First-principles data

According to DFT-LDA, perovskite SrHfO3 ((001) film at -1% biaxial strain, space group P21/m) (remark: not checked against measurements) has a ΔE$_{strain}$ relative to the unstrained structure of 13.6 meV per formula unit and a mean in-plane stress (positive for tension) of -3.5 GPa.